Simulation summary

With LC-ωPBE-D3(BJ)/SMD//B3LYP-D4, we obtain for the aqueous oxidation of the Si-Si bond of SiH(GeH3)(SiH3)-SiH3 (a cluster model of SiGe) by HO2⁻ (1 M etchant, +3 explicit H2O, multi-step oxidation) (remark: this method missed its lab check) a ΔG of the reactant complex vs. separated reactants (25 °C) of 30.7 kJ/mol, a Gibbs energy change on forming the intermediate (bond not yet broken) from the isolated reactants at 25 °C of 23.8 kJ/mol, a ΔG‡ of TS2 measured from the separated reactants at 25 °C (Si–O formation with Si–Si and O–O scission) of 71.5 kJ/mol and a relative free energy of the product complex (PC) at 25 °C, with the sum of the isolated reactants set to zero of -470.4 kJ/mol. Calculations on Al-terminated RuAl(100) with one Al atom in the surface plane replaced by P with RPBE on rescaled rev-vdW-DF2 geometries (remark: the same calculation in rev-vdW-DF2 missed its lab check on pure metals) yield a substitutional impurity formation energy (μ_P set by gaseous PH3 minus 3/2 H2, μ_Al by bulk solid Al) of 0.04 eV and a ΔE_seg (this site minus the equivalent site at 5.8 Å depth) of -0.05 eV.